Relaxed structures from a DFT study of an extra F atom in amorphous Ti35Si22N43

They can include metastable forms, forms that only their symmetry keeps from distorting, and reference structures, such as a clean host or a free molecule. Many lattices were held, and may come from another functional. Learned potentials proposed many of the starting structures, and made any amorphous part.

A cell of the glass with one added F atom (1 F, 50 N, 26 Si and 40 Ti atoms), relaxed in r2SCAN:
117
Lattice="11.4651 0.0231 -0.1139 0.0274 11.0748 -0.0716 -0.1102 -0.068 10.8842" pbc="T T T"
Ti 0.329 2.105 -0.017
N 7.27 4.945 0.018
Ti 4.038 6.776 -0.043
N 4.089 3.112 0.149
Si 6.622 6.598 0.141
Si 7.421 2.047 0.181
N 7.142 9.815 0.181
Ti 10.74 8.147 0.51
N 4.628 0.124 0.574
Ti 2.725 4.363 0.828
Ti 2.943 1.584 0.902
Ti 5.64 4.184 0.901
Si 6.344 0.083 0.988
N 3.734 8.461 0.98
Si 9.535 2.178 1.14
Ti 8.113 8.28 1.186
Ti 0.676 10.479 1.224
Ti 8.774 5.181 1.328
N 9.819 9.975 1.398
N 1.473 2.906 1.546
N 4.041 5.708 1.759
N 9.505 6.958 1.91
Ti 0.038 4.213 2.025
Ti 2.168 7.609 2.031
Ti 3.736 10.135 2.108
Ti 5.375 7.4 2.221
N 0.476 8.578 2.203
N 6.36 0.103 2.739
N 3.174 1.053 2.777
N 9.138 1.382 2.755
Si 10.019 10.956 2.818
N 5.403 3.541 2.942
N 0.794 5.917 2.854
N 7.337 8.374 3.007
N 8.174 4.635 3.075
N 0.245 0.145 3.196
Ti 1.299 1.831 3.259
Si 4.49 4.992 3.268
Ti 10.87 7.31 3.267
Ti 4.937 1.619 3.41
N 4.782 9.076 3.457
Si 6.385 9.655 3.509
Ti 9.333 3.131 3.587
N 11.273 3.399 3.693
Ti 7.983 6.534 3.669
Ti 1.254 9.548 3.847
N 5.662 6.141 3.919
N 3.088 4.611 4.127
N 2.537 7.376 4.054
Si 1.866 5.795 4.208
N 9.285 10.341 4.22
Ti 7.693 0.764 4.363
Ti 6.761 4.041 4.421
Si 3.622 8.503 4.638
N 7.939 2.61 4.926
N 9.486 6.874 4.934
N 2.864 10.039 4.95
N 4.269 1.479 5.237
N 0.144 8.71 5.231
Ti 8.411 8.845 5.238
N 6.758 10.037 5.152
N 1.601 2.344 5.398
Si 0.357 3.57 5.411
Ti 4.849 10.584 5.434
Si 5.883 6.874 5.544
Ti 3.439 3.251 5.606
N 0.959 5.296 5.674
N 5.434 3.737 5.871
N 4.653 8.108 5.923
Si 9.531 -0.004 5.97
Ti 2.509 0.66 6.123
Ti 11.099 7.1 6.152
N 10.621 3.242 6.447
Si 11.403 9.842 6.493
Ti 8.302 6.287 6.58
Ti 5.593 1.931 6.757
Ti 8.648 2.469 6.784
Si 5.082 5.107 6.809
N 3.395 4.799 7.106
Ti 7.224 10.39 7.097
Si 1.888 5.539 7.21
N 1.099 10.951 7.187
Ti 11.248 1.539 7.337
N 8.233 4.462 7.283
N 8.164 8.45 7.417
N 1.904 7.197 7.517
N 9.954 6.509 7.748
Ti 3.868 8.223 7.763
N 11.164 8.717 7.803
Si 4.622 10.963 7.928
Ti 10.148 4.536 7.965
Si 3.348 2.048 8.136
Si 9.317 0.243 8.367
N 0.859 4.73 8.362
N 5.727 4.926 8.391
Si 9.598 8.101 8.371
N 5.548 9.581 8.581
Si 7.242 1.411 8.699
Si 1.147 8.085 8.804
Si 1.384 3.073 8.92
Si 5.449 6.604 8.883
Ti 2.103 -0.012 9.005
Ti 7.356 3.963 9.112
N 2.492 9.114 9.17
Si 9.589 2.386 9.323
Ti 4.027 4.218 9.28
Ti 7.003 8.485 9.29
Ti 4.976 1.605 10.039
Si 0.859 5.52 9.997
N 9.074 8.454 9.999
N 2.605 5.446 10.143
N 0.5 7.201 10.154
Ti 4.224 9.534 10.171
F 11.364 9.664 10.297
Si 10.375 4.373 10.501
Ti 8.838 10.476 10.631
N 1.477 0.444 10.852

A cell of the glass with one added F atom (1 F, 50 N, 26 Si and 40 Ti atoms), relaxed in r2SCAN:
117
Lattice="11.0478 -0.1079 -0.0498 -0.1122 11.6351 0.0535 -0.0484 0.055 11.3222" pbc="T T T"
Si 8.113 5.801 0.028
N 8.659 0.746 0.197
Ti 3.068 8.107 0.242
N 3.821 10.005 0.168
Ti 5.934 3.269 0.457
N 4.074 3.639 0.542
N 8.165 7.492 0.475
Si 6.768 8.523 0.616
Si 10.854 4.824 0.73
N 5.236 1.208 0.962
Si 0.508 7.267 1
Ti 3.335 1.934 1.061
N 9.154 4.893 1.1
Si 3.591 5.125 1.27
Ti 9.812 8.901 1.398
Ti 9.567 0.602 1.848
Si 1.234 3.411 1.781
N 2.11 11.055 2.042
N 6.114 8.544 2.137
N 4.833 5.839 2.247
N 3.391 8.227 2.191
Ti 3.886 10.181 2.189
N 10.458 10.523 2.302
N 6.532 3.403 2.401
N 2.339 4.731 2.416
Ti 9.214 6.45 2.515
Si 4.869 7.506 2.663
Ti 5.49 1.632 2.796
N 9.735 2.299 2.796
Ti 1.542 8.736 2.791
N 8.215 -0.049 2.95
Ti 8.523 3.886 2.999
N 3.65 1.952 3.121
Si 5.961 4.889 3.122
Si 0.769 11.444 3.094
N 9.079 8.304 3.25
N 7.38 5.872 3.252
N 5.105 11.22 3.319
Ti 0.832 5.704 3.5
Si 0.307 2.033 3.609
Si 6.714 11.321 3.91
Ti 2.543 3.341 4.001
Ti 7.157 7.969 3.997
Ti 9.128 10.137 4.003
N 9.894 5.62 4.193
N 1.426 7.387 4.261
N 3.007 9.84 4.303
Ti 3.446 0.41 4.433
N 5.166 7.74 4.357
N 6.743 1.273 4.523
Ti 8.818 1.575 4.487
N 7.088 9.903 4.786
N 8.443 3.405 4.997
Ti 4.973 9.735 5.019
Ti 9.708 7.61 5.147
Ti 3.271 7.776 5.093
Si 1.46 10.298 5.079
N 1.254 4.368 5.223
Ti 7.965 5.325 5.152
Si 4.922 4.57 5.326
N 3.95 5.974 5.732
Si 5.731 1.356 5.903
N 7.755 7.273 5.858
N 9.642 9.59 5.904
Ti 10.653 5.04 6.038
N 4.675 11.539 5.968
Si 1.029 7.382 6.099
Ti 0.791 2.579 6.156
Si 9.619 11.442 6.311
Si 3.721 2.631 6.358
Ti 5.624 7.11 6.388
N 4.192 8.809 6.563
Ti 2.465 5.289 6.697
Ti 7.769 9.121 6.681
Si 1.211 0.115 6.924
Ti 8.499 3.065 7.013
N 6.945 1.448 7.166
N 10.552 3.408 7.187
Si 6.46 4.724 7.237
Ti 0.044 9.385 7.284
Ti 4.484 10.623 7.621
Ti 8.37 6.469 7.728
Si 7.55 11.572 7.707
N 6.416 10.226 7.803
Ti 3.129 7.906 7.965
Si -0.082 6.911 8.118
Ti 5.621 2.373 8.434
N 5.097 7.361 8.526
N 5.373 4.335 8.62
N 2.827 5.816 8.564
N 8.112 8.302 8.585
Si 2.154 10.266 8.579
N 4.723 0.552 8.899
Ti 2.854 1.03 8.855
Ti 10.192 4.382 8.962
Ti 6.323 8.779 9.12
N 8.191 0.192 9.226
N 8.922 2.971 9.267
Ti 7.339 4.252 9.49
Ti 4.49 5.82 9.531
N 8.761 5.783 9.731
Si 10.812 10.308 9.84
Ti 9.489 7.862 9.944
Si 1.148 8.542 9.945
Si 8.175 1.68 10.082
Ti 1.567 6.037 10.078
N 6.592 2.395 10.195
N 0.34 4.607 10.499
Si 8.137 10.906 10.723
Ti 4.786 0.03 10.804
N 2.815 0.968 10.777
N 9.425 9.791 10.862
N 6.696 9.993 10.944
F 5.54 7.78 11.012
N 6.571 5.05 11.166
N 3.271 6.193 11.221
Ti 1.932 10.866 11.325

A cell of the glass after its guest was taken out (50 N, 26 Si and 40 Ti atoms), relaxed in r2SCAN:
116
Lattice="11.0478 -0.1079 -0.0498 -0.1122 11.6351 0.0535 -0.0484 0.055 11.3222" pbc="T T T"
Si 8.092 5.829 0.018
N 8.717 0.786 0.201
Ti 3.096 8.114 0.222
N 3.851 10.023 0.161
Si 6.6 8.438 0.429
Ti 5.924 3.296 0.452
N 4.059 3.635 0.53
N 8.172 7.512 0.482
Si 10.83 4.825 0.728
N 5.212 1.205 0.917
Ti 3.309 1.916 1.015
Si 0.479 7.276 1.013
N 9.124 4.891 1.084
Si 3.582 5.115 1.279
Ti 9.728 8.867 1.367
Si 1.226 3.416 1.779
Ti 9.615 0.577 1.856
N 6.06 8.512 2.042
N 2.134 11.072 2.033
N 3.345 8.216 2.187
Ti 3.891 10.157 2.196
N 4.814 5.814 2.267
N 10.492 10.446 2.307
N 6.517 3.399 2.39
N 2.322 4.733 2.412
Ti 9.197 6.44 2.517
Si 4.838 7.494 2.632
Ti 5.483 1.615 2.773
N 9.733 2.292 2.786
Ti 1.499 8.756 2.794
Ti 8.514 3.872 2.988
N 8.126 11.56 2.991
N 3.655 1.955 3.092
Si 5.95 4.877 3.134
Si 0.778 11.428 3.087
N 7.369 5.864 3.25
N 9.055 8.287 3.259
N 5.115 11.214 3.304
Ti 0.827 5.71 3.508
Si 0.301 2.02 3.597
Si 6.728 11.312 3.893
Ti 2.537 3.331 3.994
Ti 7.136 7.963 3.972
Ti 9.14 10.124 3.998
N 9.892 5.617 4.197
N 1.412 7.405 4.264
N 5.15 7.748 4.33
N 3.01 9.846 4.31
Ti 3.458 0.409 4.415
N 6.752 1.263 4.507
Ti 8.828 1.565 4.481
N 7.083 9.893 4.776
N 8.437 3.398 4.989
Ti 4.974 9.736 5.017
Ti 7.964 5.315 5.146
Ti 3.268 7.782 5.092
Si 1.468 10.317 5.087
N 1.255 4.365 5.219
Ti 9.695 7.605 5.152
Si 4.915 4.567 5.337
N 3.95 5.979 5.741
N 7.745 7.277 5.844
Si 5.74 1.354 5.893
N 9.635 9.585 5.913
Ti 10.662 5.049 6.041
N 4.677 11.539 5.974
Ti 0.788 2.581 6.149
Si 1.027 7.393 6.1
Si 9.601 11.436 6.32
Si 3.73 2.629 6.361
Ti 5.621 7.112 6.378
N 4.201 8.803 6.575
Ti 2.461 5.303 6.719
Ti 7.757 9.126 6.689
Si 1.236 0.115 6.951
Ti 8.51 3.071 7.007
N 6.938 1.456 7.165
N 10.562 3.413 7.184
Si 6.466 4.734 7.238
Ti 0.051 9.401 7.29
Ti 4.521 10.608 7.63
Ti 8.387 6.461 7.716
Si 7.544 11.582 7.725
N 6.432 10.233 7.829
Ti 3.138 7.892 7.987
Si -0.047 6.923 8.139
Ti 5.626 2.374 8.459
N 5.389 4.333 8.624
N 2.876 5.804 8.587
N 5.107 7.368 8.569
N 8.108 8.28 8.571
Si 2.176 10.263 8.605
Ti 2.898 1.034 8.892
N 4.743 0.524 9.008
Ti 10.209 4.401 8.964
N 8.208 0.23 9.232
Ti 6.333 8.721 9.194
N 8.943 2.992 9.251
Ti 7.354 4.262 9.484
Ti 4.565 5.84 9.595
N 8.767 5.786 9.727
Ti 9.471 7.872 9.938
Si 10.802 10.284 9.876
Si 1.14 8.522 9.963
Si 8.214 1.715 10.091
Ti 1.614 6.025 10.069
N 6.629 2.425 10.215
N 0.351 4.622 10.508
Si 8.129 10.957 10.739
N 2.587 1.061 10.766
N 9.374 9.797 10.854
Ti 4.961 11.499 10.89
N 6.63 10.151 11.003
N 6.531 5.099 11.132
N 3.297 6.216 11.245
Ti 1.959 10.907 11.316
